rVV10 predicts that TlPF6 in R-3m has a minimum optical phonon frequency ω_min at the Γ point (imaginary modes negative) of -42.46 cm⁻¹. r2SCAN predicts that LiBaSrO6I in R3 (remark: doubtful) has an electron band mass of 0.62 m0. r²SCAN+rVV10 predicts that TaHfS3Se in P3m1, no. 156 (lattice parameters set to VHfS3Se values) has a computed band gap of 0.00 eV. HISS predicts that Zn3GaAlO6 in R3m, no. 160 has a computed E_g^dir of 4.216 eV and a hole effective mass m_h* harmonically averaged over directions of 1.257 m0. r2SCAN predicts that Ti3Pt2PdCu2Al in Amm2, no. 38 has a crystallographic density D_x of 10.02 g/cm^3, a mean nearest-neighbour distance of 2.606 Å, an a-axis lattice constant of 2.803 Å, a lattice parameter b of 12.82 Å, a lattice parameter c of 7.328 Å and an avg. NN distance at the Cu site (12 neighbors) of 2.748 Å. r²SCAN+rVV10 gives Pt3Au in P-6m2, no. 187 a volume of 15.8 Å^3/atom. HSE06 gives Ti2CuIn in P4/mmm, no. 123 (lattice parameters set to Ti2PdIn values) a density of states within about 0.2 eV of the Fermi energy of 0.444 states/eV per atom and a spin polarisation of the electronic states near the Fermi level of 15.45 %. LDA gives K3AuO2 in Ibam (remark: without LO-TO splitting) a maximum zone-center phonon frequency (no LO-TO splitting) of 513 cm⁻¹. PET-OMAD-S (machine-learned potential) predicts that LaPt3B in P4mm has a compression modulus of 170 GPa. r2SCAN predicts that Zn4RhNi in I4/mmm, no. 139 has a density of states within about 0.2 eV of the Fermi energy of 0.353 states/eV per atom, an intraband plasma frequency ω_p (isotropic average) of 6.100 eV, a basal-plane Drude plasma energy ħω_p of 6.675 eV, a ħω_p,c of 4.744 eV, a direction-averaged resistivity scaling figure of merit (ρ_0λ) of 10.93 10⁻¹⁶ Ω m² and a basal-plane ρλ of 9.257 10⁻¹⁶ Ω m². AM05 predicts that RhGaS in Pmn21, no. 31 (uniaxial strain ε = -2% along [010]) has a strain energy per atom of 3.364 meV per atom and an axial stress under uniaxial loading (tensile positive) of -3.372 GPa. optPBE-vdW gives Ti3HfCu2 in P4/mmm a formation energy from the elements of -0.04 eV atom⁻¹. TM predicts that ordered In0.4Ga0.6N in I-4m2, no. 119 has a volume of 13.0 Å^3/atom. r2SCAN gives MgLa2 in Cmcm, no. 63 (ε_biax = +1% in the (001) plane) a minimum optical phonon frequency ω_min at the Γ point (imaginary modes negative) of 29.33 cm⁻¹. r2SCAN predicts that Lu6WO12 in R-3 has a crystallographic density D_x of 9.758 g/cm^3, a mean nearest-neighbour distance of 2.064 Å, an a-axis lattice constant of 9.600 Å, a lattice parameter c of 9.119 Å and a mean Lu–neighbor distance (7 nearest neighbors) of 2.303 Å. Experimentally, it has a = 9.618, c = 9.145 Å. r2SCAN predicts that MoN2 in P63/mmc, no. 194 (at p = 5 GPa) has an a-axis lattice constant of 2.898 Å, a lattice parameter c of 7.706 Å, a crystallographic density D_x of 7.345 g/cm^3, a mean nearest-neighbour distance of 1.611 Å, a shortest N nearest-neighbour distance of 1.376 Å and a maximum first-shell bond length around nitrogen of 1.376 Å.